Formula & System & Functional & Remark & Result \\
\hline
reaction Co(EtCp)2(g) + 5/3 (CH3)2NNH2(g) → Co(s) + 7 C2H4(g) + 10/3 HCN(g) & - & r2SCAN+rVV10//rev-vdW-DF2 & this method missed its lab check, putting depositions too far uphill & electronic reaction energy ΔE$_r$ 7.71 eV; ΔG$_{rxn}$ (200 °C, each gas at 1 bar) 0.89 eV; ΔG$_{rxn}$ (300 °C, each gas at 1 bar) -0.37 eV; ΔG$_{rxn}$ (400 °C, each gas at 1 bar) -1.62 eV \\
a single Pt adatom on Cu(110) & - & DFT-PBEsol & the same calculation in r2SCAN+rVV10 missed its lab check on barriers & lowest hopping diffusion barrier 0.515 eV; hopping diffusion barrier along the second easiest direction 2.134 eV; exchange diffusion barrier with a surface atom 0.323 eV \\
Si-N bond breaking by H2O (aqueous, Si3N4 cluster model SiF$_3$-NHSiH$_3$) & 2 additional explicit water molecules, pure water, associative pathway, not the lowest one found & ωB97M-V/SMD//B3LYP-D4 & this method missed its lab check; rough, as a constrained structure stands in for a saddle; ωB97M-V's Si-N barriers are far below those from measured etch rates & maximum Gibbs energy rise from the reactants or any minimum to a later transition state at 25 °C 46.2 kJ/mol \\
a-Ga-Zn-O (cation ratio Ga:Zn = 1:1) & Ga atom (bonded to 4 O at 1.81 to 1.87 Å), quenched sample no. 6, free of defects & DFT (r2SCAN) & such values missed their lab check; a learned potential made the glass & C_Q(⁷¹Ga) 13.5 MHz; η$_Q$ 0.34 \\
GaSb (F-43m) at 6.25% Cd occupancy of the Ga site (1.1×10²¹ Cd atoms per cm³) & neutral dopants in a periodic supercell, lattice constants fixed at the undoped r2SCAN+rVV10 values, without SOC & LAK on r2SCAN geometries & not checked against measurements & dopant-induced VB edge shift (host-core reference) 0.165 eV; valence-band-edge spectral weight after doping 95 %; projection of the VBM state onto Cd 3.0 %; shift of the conduction band minimum on doping, referenced to the host atomic cores 0.117 eV; spectral weight P$_{Km}$(k) of the conduction band edge state 89 %; fraction of the conduction band edge state on cadmium 0.7 % \\
Si-site vacancy close to the SiO$_2$/4H-SiC interface, model 3 with SiO$_2$ on both polar faces & z = 3.2 Å on the 4H-SiC side of interface 1 (Si-face (0001) 4H-SiC against SiO$_2$), bonded to 4 C atoms & DFT (r2SCAN) & one site in one model; the same calculation in HSE06 missed its lab check & defect level (-1/-2) above E$_V$ of 4H-SiC 1.58 eV; defect level (-2/-3) above E$_V$ of 4H-SiC 2.43 eV \\
gas-phase oxygen transfer Rh(Me-amd)(CO)2 + N2O → RhO(Me-amd)(CO)2 + N2 & Me-amd: N,N'-dimethylacetamidinate & ωB97X-D3(BJ) & a species has a lower, rearranged form & S(products) − S(reactants) at 298 K and 1 bar 8.6 J/(mol K); ΔZPE of reaction -9.5 kJ/mol \\
orthorhombic Hf0.5Zr0.5O2 between TiN(111) electrodes with 5.6 more O per nm² & interstitial F (1.6 Å into the electrode from the electrode's outer plane that the polarization points towards; nearest its centre are F at 0.0 Å, Ti at 2.1 Å and Ti at 2.1 Å) in a stack & PBEsol on r2SCAN geometries & atoms' shifts narrowly missed their lab check; one small model of the interface; the oxide has a head-to-head domain wall; includes a wider rearrangement of the stack; atoms move off their sites; the defect has rebonded away from its first site & defect-induced ΔE$_B$(Ti 2p) (initial state, averaged over 3 atoms 2.1 Å from the defect center) 0.03 eV; defect-induced initial-state ΔE$_B$(N 1s) for one atom at a distance of 2.3 Å from the defect center -1.64 eV; defect-induced initial-state ΔE$_B$(Ti 2p) for one atom at a distance of 2.4 Å from the defect center 0.16 eV; defect-induced initial-state ΔE$_B$(Ti 2p) for one atom at a distance of 2.5 Å from the defect center 0.03 eV; defect-induced ΔE$_B$(N 1s) (initial state, averaged over 2 atoms 2.6 Å from the defect center) 0.02 eV; defect-induced initial-state ΔE$_B$(N 1s) for one atom at a distance of 2.7 Å from the defect center 0.07 eV \\
amorphous Ga-Zn oxide (Ga:Zn = 1:5) & O atom (neighbours Zn at 1.87 Å (which has 4 O), Zn at 1.92 Å (5 O), Zn at 1.92 Å (4 O), Zn at 2.08 Å (5 O)), defect-free, quenched sample 4, 1 eV broadening, energy scale calibrated to ZnO's measured peak & r2SCAN with half a core hole & such values missed their lab check; a learned potential made the glass & rising-edge energy at 0.25 Mb in the O K-edge absorption spectrum 532.29 eV; absorption-weighted mean photon energy ⟨E⟩ at the O K edge from 528 to 548 eV 539.23 eV; O K-edge NEXAFS peak position (1st of 3) 535.4 eV; O K-edge NEXAFS peak energy (2nd peak out of 3) 540.8 eV; energy of the 3rd of 3 absorption maxima at the oxygen K edge 543.9 eV \\
amorphous In-Ga-Zn oxide (In:Ga:Zn = 1:1:2) & In atom (neighbours O at 2.07, 2.08, 2.11 and 2.12 Å; nearest metal Zn at 2.91 Å; 4.34 Å from the defect) at an O vacancy with one H 3.6 Å away (charge 0; as H on metal; the missing O was bonded to 1 In, 1 Ga and 2 Zn; the metals nearest to the vacant site are In at 2.0 Å, In at 2.0 Å, Zn at 2.1 Å, Ga at 2.6 Å and Zn at 3.3 Å) & HSE06 on r2SCAN geometries & a learned potential made the glass; it may ionize in a larger cell; this form is never the stable one in HSE06 & s contribution to the local spin moment in the PAW sphere 0.005 electrons; spin-up minus spin-down p occupancy of the atom's PAW sphere 0.001 electrons; d-projected spin population within the atomic PAW sphere 0.000 electrons \\
adsorbed Al(C$_2$H$_5$)Cl on Al/Ru-terminated RuAl(110) & - & rev-vdW-DF2 & - & net QTAIM charge on the adsorbate 0.48 e; work function change upon adsorption at one adsorbate per 1.01 nm² -0.24 eV; highest harmonic vibrational frequency of the adsorbate 2994 1/cm \\
missing O atom near the interface of noncrystalline SiO$_2$ with the β-Ga$_2$O$_3$($\bar{2}$01) surface & 5.1 Å into the amorphous SiO2 from interface 1, total charge 0, reaction: Si-Si + H2O → Si-OH + H-Si & r2SCAN+rVV10 & one path at one site in one model; an end point may not be fully relaxed; not checked against measurements & forward barrier height 1.25 eV \\
amorphous Hf2Si2O5N2 & one He atom, at one cell's lowest site, centred 2.97 Å from the nearest atom of the undisturbed glass, closest contact He to O 2.98 Å & rev-vdW-DF2 on r2SCAN+rVV10 geometries & not checked against measurements; a learned potential made the glass & solution energy E$_{sol}$ (gas-phase reference, negative = bound) -0.05 eV \\
dissociation of adsorbed Si$_2$Cl$_6$ into adsorbed SiCl$_2$SiCl$_3$ and adsorbed Cl on the Si-terminated (011) surface of IrSi (b < a < c setting) precovered with 7.6 Si per nm² & A = 1.57 nm² & rev-vdW-DF2 & this method missed its lab check on clean surfaces' barriers & activation energy from the adsorbed reactant 0.18 eV; apparent activation energy relative to the gas-phase reactant -0.40 eV \\
W adatom on Zr(0001) & - & r2SCAN+rVV10 & this method missed its lab check on barriers; the program warned about an electronic state; functionals disagree on its spin; the slab's magnetism may be an artefact & exchange diffusion barrier with a surface atom 0.450 eV \\
Co_4 cluster on α-cristobalite SiO$_2$(101) (4.9 NH$_2$/nm²) & most stable structure located, not reacted with the substrate & r2SCAN+rVV10 & this method missed its lab check; may include a change of the surface itself; rests on an intact structure that is metastable against reacting with the surface; the surface is metastable, as it has a lower form & energy per atom to break the cluster up completely into isolated adatoms on the surface 0.90 eV; energy required to detach a single atom from the cluster onto the bare surface as an isolated adatom 1.79 eV; energy released per atom on forming the adsorbed cluster from free gas-phase atoms (positive if exothermic) 2.43 eV; energy to split into supported clusters of 2 and 2 atoms 2.12 eV \\
Ta at the Rh(111)/TiN(111) coincidence interface with N-terminated TiN & area per solute 1.00 nm², supercell with 16:13 surface cells, rotation angle 13.9°, in-plane strains in TiN of -0.4% and -0.4% & DFT (r2SCAN) & not checked against measurements; an idealized interface, with no sites tried inside the TiN; the host has moments that may be an artifact & surface segregation energy, substitutional solute in bulk Rh to the Rh fracture surface, negative if bound -0.33 eV \\
zeta-Nb$_2$O$_5$ & F in an interstitial position (F$_\text{i}$) & hybrid DFT (HSE06) & the guest may have taken a host atom's site & minimum F–Nb interatomic distance in charge state +4 2.02 angstrom; minimum F–Nb interatomic distance in charge state +2 2.03 angstrom; minimum F–Nb interatomic distance in charge state +1 2.01 angstrom \\
reaction HfCp2* → Hf(Cp)* + (Cp)* on Si-terminated HfSi(210) (axes b < c < a) & - & rev-vdW-DF2 & this method puts whole depositions too far uphill & reaction energy at infinite separation of the adsorbed species -0.28 eV \\
partially Cl-substituted H–Si(111), one H per top Si atom before 5.2 H→Cl exchanges per nm² & one impact of a neutral 50 eV Ar atom, incidence normal to the surface, impact site 0.1 Å from the uppermost Si atom, passing 0.10 Å from H sitting 1.5 Å above the top and 0.10 Å from Si sitting at the top, target at 0 K, depths relative to the host's topmost atom, positive down & r2SCAN molecular dynamics & one trajectory, not a mean & projectile nearest-neighbour distance after 0.8 fs 2.96 angstrom; projectile nearest-neighbour distance after 5 fs 2.31 angstrom; projectile nearest-neighbour distance after 9.2 fs 1.73 angstrom; projectile nearest-neighbour distance after 13.4 fs 1.31 angstrom; projectile nearest-neighbour distance after 17.3 fs 1.12 angstrom; projectile nearest-neighbour distance after 18.2 fs 1.21 angstrom \\
short-circuited capacitor of tetragonal P4mm PbZr$_{0.5}$Ti$_{0.5}$O$_3$(001) with Co-terminated CoAl(001) electrodes & 17 cation planes thick, ending in PbO, ordered alloy, CsCl-type CoAl strained to fit the film, abrupt single-domain model, at the interface that the polarization points away from & r2SCAN+rVV10 & not checked against measurements & areal density of O(film)–Co(electrode) contacts 6.3 per nm²; d$_{min}$(O_film–Co_electrode) 1.75 angstrom; avg. contact length, film O to electrode Co 1.78 angstrom; areal density of Pb(film)–Co(electrode) contacts 6.3 per nm²; d$_{min}$(Pb_film–Co_electrode) 2.49 angstrom; avg. contact length, film Pb to electrode Co 2.49 angstrom \\
a-In-Zn-O (cation ratio In:Zn = 1:2) & O atom (of those within 4 Å) whose 1s level changes most at an O vacancy (charge +2) & r2SCAN with a full core hole & such values missed their lab check; a learned potential made the glass; some sites aren't minima in HSE06; some sites include a lasting rearrangement of the glass & O K-edge XAS onset energy averaged over 31 sites (at a cross section of 0.25 Mb, broadened by 1 eV, aligned to the experimental ZnO peak) 531.48 eV; O K-edge onset (σ = 0.25 Mb, 1 eV broadening, calibrated to expt. ZnO peak, min. of 31 sites) 530.34 eV; highest site-resolved O K-edge NEXAFS onset (31 sites, threshold of 0.25 Mb, spectra broadened by 1 eV and calibrated to the experimental peak of ZnO) 532.23 eV; standard deviation (1σ) of the O K-edge absorption onset over 31 sites 0.39 eV; average O K-edge NEXAFS onset energy (3 sites each bonded to 2 In and 1 Zn, 0.25 Mb cross-section criterion, 1 eV broadening, aligned using the experimental ZnO peak) 531.24 eV; average O K-edge NEXAFS onset energy (8 sites each bonded to 2 In and 2 Zn, 0.25 Mb cross-section criterion, 1 eV broadening, aligned using the experimental ZnO peak) 531.57 eV \\
vacancy-compensated, anion-doped Pca2₁ HfO$_2$ with N on 3.12% of anion sites and 1.56% of O sites empty & lattice-matched to the (001) plane of the polar phase at 0% biaxial strain, in its own lowest-energy orientation, Hf$_{32}$O$_{61}$N$_2$ supercell & DFT (LDA) & not checked against measurements & smallest of the three pseudocubic lattice parameters 4.980 angstrom; middle pseudocubic lattice parameter 5.016 angstrom; long-axis lattice parameter of the pseudocubic cell 5.178 angstrom \\
the reaction CH2CH(O)CCH* → CHCCH(CH)O* + H* on Ir(100) & - & harmonic transition-state theory on optB88-vdW//rev-vdW-DF2 & the same calculation in rev-vdW-DF2 missed its lab check on barriers & base-10 logarithm of the forward reaction rate constant in s⁻¹ at 200 °C 8.9; base-10 logarithm of the forward reaction rate constant in s⁻¹ at 300 °C 9.7; base-10 logarithm of the forward reaction rate constant in s⁻¹ at 400 °C 10.2; lg(k$_{rev}$/s⁻¹) at 300 °C, site-normalised, unit coverages 7.3 \\